Simulation summary

compound, symmetry, case, method, remark, result, experimental value
ZrSe2, -, sheet, DFT (PBEsol), -, calculated band gap 0.43 eV, -
LiSc intermetallic, P4/mmm, -, DFT (PBEsol), -, DOS within ~0.2 eV of EF 1.160 states/eV per atom; average Fermi velocity 2.843 10⁵ m/s, -
α-InCuSe₂, -, "(110) face, d_slab = 8.3 Å", DFT-LDA, -, EA 4.76 eV, "InCuSe2 (chalcopyrite, I-42d): electron affinity 4.6 eV (300 K)"
PtPd₂ intermetallic, P3̄m1, "neutral Pd vacancy (next to 9 Pd and 3 Pt), 24-atom host supercell", r2SCAN meta-GGA, doubtful, DOS within ~0.4 eV of EF 1.437 states/eV per atom, -